DFT results

Within r2SCAN, Ca2Ni3Ge2 (Pmma) is found to have an interband ε2 (3 eV) of 7.0 and an interband ε2 (5 eV) of 6.2.
Within r2SCAN, K2C2O4·H2O (C2/c) is found to have an energy above hull of 46 meV/atom, a cohesive energy of 4.77 eV/atom and a density of 2.20 g/cm³.
CaCu2V2O8 (P21/c) was studied in r2SCAN, where its hole mass (at 13° from c) equals 13 m_e, its hole mass (along b) equals 22 m_e and its hole mass (at 13° from the normal to the bc plane) equals 45 m_e.
121Sb Mössbauer spectroscopy of Hf6CoSb2 (P-62m) was studied in r2SCAN, where its isomer shift against InSb (Sb) equals 2.35 mm/s, its quadrupole coupling (Sb) equals 1.12 mm/s, its field gradient Vzz (Sb) equals -2.56 ×10²¹ V/m² and its field gradient's asymmetry (Sb) equals 0.00.
Within r2SCAN, LaMg2PtAu (I4mm) (remark: metallic, and in good metals electrons carry most of the heat) is found to have a bulk over shear modulus of 3.54, a longitudinal sound speed of 3.56 km/s, a transverse sound speed of 1.61 km/s, a mean sound speed of 1.82 km/s, a Debye temperature of 193 K and a minimum lattice thermal conductivity of 0.48 W/(m K).
SrAg10Zn2 (Fmmm) was studied in r2SCAN, where its permittivity at 633 nm (ε1) equals -19 and its permittivity at 633 nm (ε2) equals 7.8.
Within r2SCAN, Ti2NbFe (P4/mmm) is found to have a plasma frequency of 4.61 eV, a rms Fermi velocity of 4.21 ×10⁵ m/s, a resistivity times mean free path of 10.2 ×10⁻¹⁶ Ω m², a lowest plasma frequency of 3.56 eV, a highest plasma frequency of 5.05 eV and a resistivity times mean free path along best axis of 8.79 ×10⁻¹⁶ Ω m².
VIrPt2 (P4/mmm) was studied in r2SCAN, where its states at the Fermi level per eV per atom of its element (V 3d) equals 1.34, its states at the Fermi level per eV per atom of its element (Ir 5d) equals 0.92 and its states at the Fermi level per eV per atom of its element (Pt 5d) equals 0.66.